DD-r2SCANH with spin-orbit coupling predicts that InZn<sub>2</sub>PSe<sub>2</sub> (space group Imm2) has a calculated bandgap of 2.06 eV. r2SCAN meta-GGA predicts that Ir<sub>4</sub>Ga<sub>3</sub>As<sub>3</sub>S<sub>6</sub> (space group R3) has a calculated lowest direct bandgap of 0.53 eV. r2SCAN+U predicts that NbV<sub>3</sub>O<sub>20</sub>P<sub>4</sub> (space group P4) has a formation enthalpy of -2.49 eV atom⁻¹. r2SCAN+rVV10 predicts that HfCuTlSe<sub>3</sub> (space group Cmcm) has a modulus of rigidity of 27 GPa and a Young's modulus E of 68 GPa. r2SCAN meta-GGA gives a (102)-oriented Ga<sub>2</sub>ZnIrRhRuGe<sub>2</sub> surface (space group Pnn2) a γ<sub>surf</sub> of 1.69 J m-2. r2SCAN meta-GGA gives ordered Ge<sub>0.3125</sub>Si<sub>0.6875</sub> (space group P1) a modulus of rigidity of 65 GPa and a Young's modulus E of 158 GPa. r2SCAN meta-GGA predicts that Al<sub>2</sub>Be<sub>3</sub>Pt (space group R3m) has a volume per atom of 11.4 A^3/atom. r2SCAN meta-GGA gives Re2IrB6 (space group P-62m) a volume per atom of 9.1 A^3/atom. HSE06 with spin-orbit coupling where it matters, averaged at 300 K gives PbCaSe<sub>2</sub> (space group R-3m) an average hole effective mass (HSE06) of 0.29 m₀. r2SCAN meta-GGA predicts that KMgAsO4 (space group P63) has a modulus of rigidity of 20 GPa and a Young's modulus E of 51 GPa. DD-r2SCANH with spin-orbit coupling predicts that CdMg<sub>2</sub>As<sub>2</sub> (space group Fdd2) has a DD-r²SCANH direct–fundamental gap difference E<sub>g</sub>,dir − E<sub>g</sub> of 0.00 eV. r2SCAN meta-GGA gives Ge<sub>31</sub>Si (space group P3m1) a D<sub>calc</sub> of 5.20 g/cm^3, a decomposition energy (negative if stable) of 4 meV/atom and a crystal binding energy relative to isolated atoms of 3.90 eV atom⁻¹.